Calculated properties

compound & system & method & remark & mean energy of the minority-spin Ce f level in the conduction band (above the valence band edge) [eV] & bottom of the minority-spin Ce f level in the conduction band (above the valence band edge) [eV] & top of the minority-spin Ce f level in the conduction band (above the valence band edge) [eV] & filling of the minority-spin Ce f level in the conduction band [%] & share on Ce of the minority-spin Ce f level in the conduction band [%] \\
\hline
α-Ga$_2$O$_3$ (R-3c) with a 6.25% Ce fraction on the Ga sublattice (2.6×10²¹ cm⁻³) & periodic array of neutral dopants, at the undoped r2SCAN lattice, no spin-orbit coupling & TASK on r²SCAN geometries & not checked against measurements; dopant states pin the Fermi level, so the carrier count is an estimate; the valence band edge is ill-defined & 6.90 & 6.63 & 7.43 & 0.0 & 91 \\